Computed values

Fe₅Al₃ in Im3̄m, +2% biaxial strain in the (001) plane
functional: DFT (PBEsol)
net spin moment: 0.57 Bohr magnetons per atom

TiNb4 in I4/m, on the lattice of TiMo4
functional: DFT (r2SCAN)
theoretical bandgap: 0.00 eV

HfTaGaC in P3̄m1
functional: LAK
589 nm reflectivity: 46.91 %
real refractive index (589 nm): 3.265
k (589 nm): 2.532
real refractive index (193 nm): 1.913
k (193 nm): 2.015

Lu₆In₂O in Fm3̄m, +2% biaxial strain in the (001) plane
functional: DFT (r2SCAN)
average volume per atom: 23.7 Å³ per atom

FePtNi in Amm2
functional: DFT (PBEsol)
DOS near EF (about ±0.2 eV): 0.793 states/eV per atom
electron spin polarization in an energy window around EF: -55.28 %
largest atomic spin magnetic moment: 2.850 μ_B

ZnCoS₂ in P4̄m2, on the lattice of ZnCoSe2
functional: HSE12s
theoretical bandgap: 3.89 eV

Mn₆NiBi₂ in P6̄2m, -3% biaxial strain in the (10-10) plane, other dimensions held
functional: DFT (PBEsol)
net spin moment: 0.03 Bohr magnetons per atom

Ta₄Al₂CN in P312
functional: DFT (PBEsol)
E_f: -0.66 eV per atom